DFT results

When Ni4Co4Fe [I4/mmm, no. 139] is calculated with GGA-PBEsol, the net magnetization is 1.28 μB per atom. When Ni2TeSe3 [R-3m, no. 166] is calculated with rev-vdW-DF2, the ΔHf is -0.25 eV per atom. When W3NbSe7Te [P3m1, no. 156] (ε = +3% along [1-100], all other strain components zero) is calculated with r2SCAN meta-GGA, the average DOS within approximately ±0.4 eV of the Fermi level is 0.234 states/eV per atom. When Nb5LaK2O15 [P4/mbm, no. 127] (-3.6% isotropic strain within the (001) plane) is calculated with r2SCAN meta-GGA, the perpendicular strain ε⊥ along the (001) normal is 1.432 %. When AgInSn5 [P4/mmm] is calculated with GGA-PBEsol, the atomic volume is 26.4 A^3/atom. When GaBiAg2Se4 [C2/m, no. 12] is calculated with rMS-RPBEl (remark: doubtful: it includes the strain energy of another functional's geometry), the ΔHf is -0.15 eV per atom. When SnPb6S3Se4 [Cm, no. 8] is calculated with MACE-MPA-0 (machine-learned potential), the min. optical phonon freq. at Γ (imag. as negative) is 16.54 1/cm. When Au7Ni2 [P-31m] (-0.5% uniaxial strain along [1-100]) is calculated with r²SCAN+rVV10+SOC, the average DOS within approximately ±0.2 eV of the Fermi level is 0.600 states/eV per atom.